First-principles data

When NiTeSe (Pmn21) is calculated with r2SCAN, the mean Bader basin volume (Ni) is 12.3 Å³, the mean Bader basin volume (Te) is 26.8 Å³ and the mean Bader basin volume (Se) is 24.0 Å³.
We ran r2SCAN on Al1 Ge3 Sm2 (Pnma, No. 62) and found that its mean Bader basin volume (Sm) is 19.6 Å³, its mean Bader basin volume (Al) is 10.3 Å³ and its mean Bader basin volume (Ge) is 27.6 Å³.
When Rb4MgCl6 (R-3c) is calculated with r2SCAN+rVV10, the mean Bader basin volume (Rb) is 27.5 Å³, the mean Bader basin volume (Mg) is 5.7 Å³ and the mean Bader basin volume (Cl) is 34.1 Å³.
We ran r2SCAN+rVV10 on Se4 Sn4 Te1 (I4/m, No. 87) and found that its mean Bader basin volume (Sn) is 22.0 Å³, its mean Bader basin volume (Te) is 42.4 Å³ and its mean Bader basin volume (Se) is 31.0 Å³.